Computed values

CuAl [Pnma] was studied in r2SCAN, where its magnetic moment equals 0.00 μB/atom.

tetragonal Fe2Sb [P4/nmm] was studied in r2SCAN, where its magnetic moment equals 0.00 μB/atom.

Ge2S3 [P-31m] was studied in r2SCAN, where its magnetic moment equals 0.00 μB/atom.

Within r2SCAN, trigonal Mg3Be2Mo2N6 [P-3m1] is found to have a magnetic moment of 0.00 μB/atom.

Within r2SCAN+rVV10, half-Heusler ErNiSb [F-43m] (remark: 4f moments left out) is found to have a magnetic moment of 0.00 μB/atom.

Within r2SCAN, CrB [Pnma] is found to have a magnetic moment of 0.00 μB/atom.

Within r2SCAN+rVV10, monoclinic CsSc9Te12 [Cm] (remark: the magnetic order is undecided) is found to have a magnetic moment of 0.05 μB/atom.

Within r2SCAN+D4, trigonal PtAu2 [P-3m1] is found to have a magnetic moment of 0.00 μB/atom.

RhIr2 [Immm] was studied in r2SCAN, where its magnetic moment equals 0.00 μB/atom.

Within r2SCAN+rVV10, tetragonal lithium orthovanadate [I-42m] is found to have a magnetic moment of 0.00 μB/atom.

Within r2SCAN+rVV10, tetragonal Rb2Bi2Hf3S10 [P4_2/m] is found to have a magnetic moment of 0.00 μB/atom.

Within HSE06, tetragonal MgVO2 [P4/m] is found to have a magnetic moment of 0.00 μB/atom.